Within r²SCAN, MoTa2S6(0001) in P6_3/mcm, no. 193 is found to have a work function of 6.13 eV. Within LDA, Ag9Mg5(010) in Cm, no. 8 is found to have a work function of 4.17 eV. Within r²SCAN, Os2ThP2(110) in C2/c, no. 15 is found to have a work function of 4.77 eV. Within r²SCAN, Ir3OsY2(01-12) in R-3m, no. 166 is found to have a work function of 3.87 eV.